Crystal; Space group; System; Theory; Electron work function [eV]
Sc₄Pd₂AuIn; No. 166; (112̄0) facet, slab thickness = 4.7 Å; PBEsol; 3.63
TaRhNiCu; No. 119; (100) facet, slab thickness = 7.6 Å; HSE06; 4.56